Relaxed structures from a DFT study of SiHCl3 adsorbed on hydroxylated β-Ga2O3(010), with 5.8 terminal OH and 5.8 bridging OH per nm²

They can include metastable forms and reference structures, such as a clean host or a free molecule. Learned potentials proposed many of the starting structures, and made any amorphous part.

A slab (Cl3Ga48H33O88Si), relaxed in r2SCAN+rVV10 with the first 64 atoms held:
173
Lattice="11.595 0 0 -2.9132 11.8541 0 0 0 33" pbc="T T F"
H 0.086 2.013 5
H 5.877 2.017 5.003
H 3.481 5.823 5.08
H 9.279 5.826 5.08
H 0.776 6.104 5.14
H 6.575 6.106 5.142
H 3.143 9.469 5.338
H 8.938 9.467 5.337
O 2.661 6.245 5.365
O 8.458 6.245 5.366
O -0.102 5.953 5.536
O 5.697 5.956 5.538
O 2.764 10.25 5.752
O 8.56 10.249 5.751
O -0.211 1.915 5.909
O 5.583 1.913 5.912
H -0.789 7.461 6.334
H 5.008 7.463 6.335
H 4.661 0.448 6.402
H 10.461 0.448 6.402
H -1.98 11.414 6.382
H 3.818 11.414 6.382
H 4.384 3.201 6.571
H 10.173 3.206 6.567
Ga 0.117 4.928 7.009
Ga 5.914 4.929 7.009
Ga 2.827 6.977 6.999
Ga 8.624 6.977 7
O 1.466 0.061 7.066
O 7.263 0.061 7.067
O -1.32 7.886 7.054
O 4.476 7.888 7.054
O 1.3 11.826 7.138
O 7.098 11.827 7.137
O 1.547 3.789 7.156
O 7.344 3.789 7.156
O 4.306 3.982 7.152
O 10.102 3.982 7.155
O 1.374 8.075 7.207
O 7.172 8.075 7.207
Ga 1.709 9.922 7.244
Ga 7.506 9.922 7.244
Ga 1.116 1.959 7.26
Ga 6.912 1.959 7.261
Ga 2.921 4.041 8.534
Ga 8.717 4.042 8.535
Ga 4.236 1.048 8.644
Ga 10.034 1.049 8.644
O 2.686 2.036 8.598
O 8.483 2.036 8.598
O 0.06 5.902 8.586
O 5.857 5.903 8.587
O 2.857 5.961 8.554
O 8.654 5.961 8.554
Ga -0.029 7.827 8.558
Ga 5.768 7.827 8.558
O 0.17 9.835 8.603
O 5.967 9.835 8.604
Ga -1.381 10.825 8.586
Ga 4.416 10.825 8.587
O 2.834 9.941 8.747
O 8.632 9.941 8.747
O 0.025 1.931 8.768
O 5.823 1.93 8.769
O 4.502 7.882 10.042
O 1.546 3.86 10.12
O 7.342 3.857 10.137
O 4.146 3.989 10.057
O 9.955 3.988 10.057
Ga 5.759 4.84 10.075
Ga -0.027 4.856 10.094
Ga 2.894 7 10.08
Ga 8.698 6.997 10.077
O -1.284 7.858 10.062
O 1.324 8 10.132
O 7.126 8.007 10.137
O -1.412 11.82 10.147
O 4.275 0.042 10.179
O 10.066 0.042 10.184
Ga 1.331 1.88 10.211
Ga 7.125 1.882 10.217
Ga 1.541 9.981 10.203
Ga 7.347 9.983 10.201
O 4.405 11.824 10.153
O 2.77 2.061 11.627
Ga 2.963 4.064 11.573
Ga 8.804 4.053 11.569
O 0.047 5.871 11.629
O 5.841 5.905 11.581
O 2.827 5.985 11.615
O 8.608 5.956 11.6
Ga -0.11 7.79 11.6
Ga 5.663 7.812 11.557
O 0.084 9.787 11.621
O 5.885 9.791 11.647
Ga 4.345 1.071 11.713
Ga 10.142 1.077 11.708
O 5.966 1.928 11.736
O 0.149 1.953 11.726
O 8.573 2.089 11.663
O 2.712 9.924 11.719
O 8.51 9.917 11.728
Ga -1.475 10.803 11.689
Ga 4.31 10.806 11.692
O 4.247 4.029 13.023
O 1.626 3.884 13.127
O 10.069 4.045 13.099
Ga 5.821 4.917 13.114
O -1.355 7.772 13.085
O 4.392 7.836 13.065
O 1.249 7.968 13.144
O 4.271 0.017 13.209
O 10.071 0.045 13.227
Ga 1.415 1.897 13.207
O 7.373 3.918 13.199
Ga 0.089 4.901 13.2
Ga 8.629 6.949 13.15
Ga 2.789 6.965 13.183
O 7.061 7.933 13.154
Ga 1.418 9.955 13.195
Ga 7.243 9.976 13.193
O -1.461 11.832 13.215
O 4.39 11.825 13.239
Ga 7.189 1.886 13.251
Ga 8.847 4.031 14.504
Ga 5.589 7.855 14.484
O -0.008 9.748 14.525
O 2.799 2.091 14.572
O 8.606 2.159 14.591
Ga 3.16 3.944 14.565
Ga -0.262 7.875 14.638
O 5.859 9.701 14.571
O 2.757 9.904 14.648
O 5.853 1.884 14.663
O 0.079 2.022 14.706
O 2.818 5.926 14.729
O 8.654 5.901 14.689
O 5.835 5.984 14.658
O 8.527 9.887 14.67
Ga 4.224 0.968 14.796
Ga 10.063 1.05 14.776
O 0.271 5.903 14.764
Ga -1.445 10.823 14.778
Ga 4.393 10.801 14.769
H 5.703 2.707 15.188
H 5.354 5.402 15.316
H 0.637 1.711 15.449
H 9.199 6.506 15.362
H 2.23 10.21 15.418
H 7.994 10.098 15.455
O 4.664 3.946 15.734
H 1.751 4.191 15.838
Si 1.562 5.726 15.916
O -1.639 7.622 15.906
O 10.154 0.148 16.336
O 4.895 7.898 16.348
O -1.451 11.843 16.274
O 1.493 11.794 16.27
O 9.354 3.948 16.418
Cl 1.408 7.885 16.442
O 4.527 11.307 16.497
H 4.404 4.131 16.648
H 6.344 11.781 16.648
H 4.298 7.199 16.742
H -1.255 7.347 16.747
H 4.663 8.762 16.72
H 0.635 11.686 16.706
H 9.388 3.048 16.768
H 10.157 4.446 16.774
H -2.287 11.741 16.751
H 3.711 11.729 16.802
Cl 0.086 5.258 17.596
Cl 3.184 5.726 17.618

A slab (Cl3Ga48H33O88Si), relaxed in r2SCAN+rVV10 with the first 64 atoms held:
173
Lattice="11.595 0 0 -2.9132 11.8541 0 0 0 33" pbc="T T F"
H 0.086 2.013 5
H 5.877 2.017 5.003
H 3.481 5.823 5.08
H 9.279 5.826 5.08
H 0.776 6.104 5.14
H 6.575 6.106 5.142
H 3.143 9.469 5.338
H 8.938 9.467 5.337
O 2.661 6.245 5.365
O 8.458 6.245 5.366
O -0.102 5.953 5.536
O 5.697 5.956 5.538
O 2.764 10.25 5.752
O 8.56 10.249 5.751
O -0.211 1.915 5.909
O 5.583 1.913 5.912
H -0.789 7.461 6.334
H 5.008 7.463 6.335
H 4.661 0.448 6.402
H 10.461 0.448 6.402
H -1.98 11.414 6.382
H 3.818 11.414 6.382
H 4.384 3.201 6.571
H 10.173 3.206 6.567
Ga 0.117 4.928 7.009
Ga 5.914 4.929 7.009
Ga 2.827 6.977 6.999
Ga 8.624 6.977 7
O 1.466 0.061 7.066
O 7.263 0.061 7.067
O -1.32 7.886 7.054
O 4.476 7.888 7.054
O 1.3 11.826 7.138
O 7.098 11.827 7.137
O 1.547 3.789 7.156
O 7.344 3.789 7.156
O 4.306 3.982 7.152
O 10.102 3.982 7.155
O 1.374 8.075 7.207
O 7.172 8.075 7.207
Ga 1.709 9.922 7.244
Ga 7.506 9.922 7.244
Ga 1.116 1.959 7.26
Ga 6.912 1.959 7.261
Ga 2.921 4.041 8.534
Ga 8.717 4.042 8.535
Ga 4.236 1.048 8.644
Ga 10.034 1.049 8.644
O 2.686 2.036 8.598
O 8.483 2.036 8.598
O 0.06 5.902 8.586
O 5.857 5.903 8.587
O 2.857 5.961 8.554
O 8.654 5.961 8.554
Ga -0.029 7.827 8.558
Ga 5.768 7.827 8.558
O 0.17 9.835 8.603
O 5.967 9.835 8.604
Ga -1.381 10.825 8.586
Ga 4.416 10.825 8.587
O 2.834 9.941 8.747
O 8.632 9.941 8.747
O 0.025 1.931 8.768
O 5.823 1.93 8.769
O 4.149 3.982 10.049
O 9.95 3.978 10.048
O -1.291 7.879 10.04
O 4.504 7.883 10.039
O 7.34 3.845 10.134
O 1.541 3.852 10.134
Ga -0.036 4.846 10.08
Ga 5.764 4.837 10.069
Ga 2.899 7.004 10.072
Ga 8.696 7.003 10.069
O 1.33 8.014 10.142
O 7.128 8.014 10.139
O 4.273 0.048 10.189
O 10.076 0.046 10.185
Ga 1.329 1.874 10.216
Ga 7.125 1.869 10.222
Ga 1.551 9.992 10.215
Ga 7.344 9.99 10.21
O -1.404 11.818 10.152
O 4.394 11.813 10.158
Ga 8.79 4.037 11.568
Ga 2.982 4.053 11.564
O 0.047 5.9 11.59
O 5.845 5.901 11.57
O 2.816 5.97 11.595
O 8.613 5.954 11.58
Ga -0.126 7.815 11.57
Ga 5.668 7.819 11.565
O 0.094 9.799 11.649
O 5.887 9.805 11.643
Ga 4.353 1.065 11.732
Ga 10.15 1.061 11.726
O 0.165 1.933 11.747
O 5.972 1.917 11.748
O 2.773 2.062 11.654
O 8.575 2.054 11.654
O 8.503 9.942 11.743
Ga -1.476 10.807 11.699
Ga 4.315 10.813 11.715
O 2.704 9.94 11.753
O 4.284 3.999 13.002
O 10.093 3.99 13.01
O -1.421 7.862 13.007
O 4.381 7.861 13.02
Ga 0.073 4.897 13.126
Ga 5.877 4.876 13.081
Ga 2.797 6.974 13.138
Ga 8.594 6.963 13.113
O 7.041 7.956 13.15
Ga 1.418 1.91 13.231
O 1.636 3.92 13.168
O 7.432 3.892 13.169
O 1.232 7.948 13.182
Ga 1.434 9.958 13.24
Ga 7.235 9.958 13.223
O -1.421 11.832 13.237
O 4.268 0.033 13.255
O 10.08 0.034 13.251
Ga 7.224 1.893 13.261
O 4.37 11.826 13.267
Ga 3.198 4.005 14.523
Ga 8.999 4.011 14.535
Ga -0.335 7.846 14.546
Ga 5.51 7.847 14.524
O 2.784 2.164 14.623
O 8.625 2.161 14.624
O 5.894 5.949 14.585
O 8.61 5.896 14.63
O 0.023 9.701 14.606
O 5.844 9.698 14.58
O 0.098 1.968 14.747
O 5.846 1.955 14.663
O 0.052 5.949 14.659
O 2.856 5.899 14.669
O 2.732 9.901 14.746
Ga 4.222 1.038 14.812
Ga 10.048 1.031 14.812
O 8.533 9.9 14.766
Ga -1.413 10.818 14.783
Ga 4.392 10.795 14.809
H 5.768 2.746 15.231
H -0.495 5.435 15.329
H 5.452 5.461 15.319
H 9.118 6.411 15.329
H 3.377 6.397 15.362
H 0.669 1.595 15.454
H 2.199 10.308 15.47
H 7.979 10.355 15.45
O 4.552 4.031 15.845
O 10.111 4.291 15.999
O 4.494 7.511 16.032
O -1.532 7.597 15.956
H 9.487 8.361 16.074
H 10.638 3.52 16.23
O -1.407 11.849 16.282
O 7.318 11.838 16.281
O 1.48 11.85 16.278
O 4.582 11.512 16.447
H 4.158 8.279 16.5
H 6.708 0.134 16.736
H 0.615 11.738 16.701
H 6.428 11.693 16.658
H 4.252 4.083 16.757
H -2.241 11.737 16.763
Cl 1.493 7.692 17.262
Cl 1.567 4.342 17.432
H -0.733 5.987 17.998
Si 0.712 6.054 18.193
Cl 1.196 6.148 20.16

A slab (Cl3Ga48H33O88Si), relaxed in r2SCAN+rVV10 with the first 64 atoms held:
173
Lattice="11.595 0 0 -2.9132 11.8541 0 0 0 33" pbc="T T F"
H 0.086 2.013 5
H 5.877 2.017 5.003
H 3.481 5.823 5.08
H 9.279 5.826 5.08
H 0.776 6.104 5.14
H 6.575 6.106 5.142
H 3.143 9.469 5.338
H 8.938 9.467 5.337
O 2.661 6.245 5.365
O 8.458 6.245 5.366
O -0.102 5.953 5.536
O 5.697 5.956 5.538
O 2.764 10.25 5.752
O 8.56 10.249 5.751
O -0.211 1.915 5.909
O 5.583 1.913 5.912
H -0.789 7.461 6.334
H 5.008 7.463 6.335
H 4.661 0.448 6.402
H 10.461 0.448 6.402
H -1.98 11.414 6.382
H 3.818 11.414 6.382
H 4.384 3.201 6.571
H 10.173 3.206 6.567
Ga 0.117 4.928 7.009
Ga 5.914 4.929 7.009
Ga 2.827 6.977 6.999
Ga 8.624 6.977 7
O 1.466 0.061 7.066
O 7.263 0.061 7.067
O -1.32 7.886 7.054
O 4.476 7.888 7.054
O 1.3 11.826 7.138
O 7.098 11.827 7.137
O 1.547 3.789 7.156
O 7.344 3.789 7.156
O 4.306 3.982 7.152
O 10.102 3.982 7.155
O 1.374 8.075 7.207
O 7.172 8.075 7.207
Ga 1.709 9.922 7.244
Ga 7.506 9.922 7.244
Ga 1.116 1.959 7.26
Ga 6.912 1.959 7.261
Ga 2.921 4.041 8.534
Ga 8.717 4.042 8.535
Ga 4.236 1.048 8.644
Ga 10.034 1.049 8.644
O 2.686 2.036 8.598
O 8.483 2.036 8.598
O 0.06 5.902 8.586
O 5.857 5.903 8.587
O 2.857 5.961 8.554
O 8.654 5.961 8.554
Ga -0.029 7.827 8.558
Ga 5.768 7.827 8.558
O 0.17 9.835 8.603
O 5.967 9.835 8.604
Ga -1.381 10.825 8.586
Ga 4.416 10.825 8.587
O 2.834 9.941 8.747
O 8.632 9.941 8.747
O 0.025 1.931 8.768
O 5.823 1.93 8.769
O -1.289 7.879 10.04
O 4.511 7.877 10.044
O 1.547 3.848 10.136
O 7.332 3.858 10.139
O 4.146 3.984 10.073
O 9.942 3.986 10.054
Ga -0.029 4.833 10.071
Ga 5.753 4.855 10.089
Ga 2.906 6.993 10.077
Ga 8.697 7.011 10.06
O 1.333 7.998 10.132
O 7.128 8.015 10.136
O 4.387 11.827 10.148
O 4.285 0.041 10.184
O 10.066 0.056 10.19
Ga 1.333 1.878 10.215
Ga 7.117 1.882 10.216
Ga 1.549 9.982 10.206
Ga 7.344 9.998 10.211
O -1.395 11.817 10.151
O 2.781 2.051 11.641
Ga 2.998 4.039 11.62
Ga 8.766 4.068 11.562
O 0.036 5.879 11.585
O 5.82 5.896 11.608
O 2.82 5.958 11.597
O 8.59 5.977 11.583
Ga -0.109 7.794 11.559
Ga 5.686 7.823 11.569
O 0.103 9.782 11.633
O 5.895 9.817 11.636
Ga 4.35 1.052 11.729
Ga 10.149 1.079 11.728
O 0.174 1.927 11.741
O 8.563 2.08 11.653
O 2.72 9.906 11.726
O 8.508 9.951 11.736
Ga -1.464 10.793 11.691
Ga 4.316 10.801 11.683
O 5.95 1.949 11.752
O 10.027 4.034 13.026
O -1.4 7.853 13.007
O 4.396 7.878 13.015
O 4.215 4.017 13.14
Ga 0.052 4.857 13.108
Ga 2.824 6.956 13.136
Ga 8.594 7.011 13.097
O 7.056 8.015 13.141
Ga 1.446 1.861 13.229
Ga 7.226 1.909 13.212
O 1.614 3.893 13.169
O 7.371 3.923 13.22
Ga 5.788 4.903 13.157
O 1.256 7.928 13.153
Ga 1.455 9.915 13.211
Ga 7.251 10 13.227
O -1.407 11.794 13.24
O 1.402 11.835 13.226
O 4.369 11.834 13.213
O 10.085 0.068 13.262
O 2.874 2.084 14.517
Ga 8.939 4.001 14.543
Ga -0.299 7.833 14.53
Ga 5.479 7.906 14.534
O 0.086 1.977 14.636
O 8.574 2.143 14.594
O 0.099 5.949 14.606
O 5.981 6.038 14.634
O 0.057 9.674 14.582
O 5.842 9.746 14.602
Ga 2.981 3.993 14.685
O 2.994 5.936 14.663
O 8.566 5.963 14.67
O 2.766 9.861 14.741
O 8.535 9.918 14.747
Ga 4.228 0.935 14.804
Ga 10.053 1.09 14.823
O 5.904 1.893 14.785
Ga -1.391 10.789 14.796
Ga 4.383 10.829 14.76
H 6.925 5.978 14.912
H 9.142 6.462 15.345
H 6.486 1.428 15.45
H 0.345 2.55 15.384
H -0.268 5.463 15.38
H 3.469 6.462 15.373
H 2.205 10.283 15.44
H 5.325 3.113 15.458
H 8.008 10.344 15.465
O 4.716 3.818 15.882
O 10.153 4.088 15.921
O -1.414 7.514 15.984
O 4.446 7.605 16.044
O 7.261 0.044 16.239
O 10.228 0.031 16.277
H 3.927 8.366 16.319
O 1.535 11.749 16.268
H -1.789 8.293 16.405
O -1.177 11.517 16.424
Cl 1.727 3.964 16.585
H 0.973 0.166 16.73
H 0.652 11.627 16.67
H 6.459 11.787 16.718
H 9.814 4.147 16.817
H 3.542 11.729 16.752
Si 5.042 4.256 17.428
Cl 7.069 4.649 17.477
H 4.295 5.45 17.804
Cl 4.72 2.701 18.688
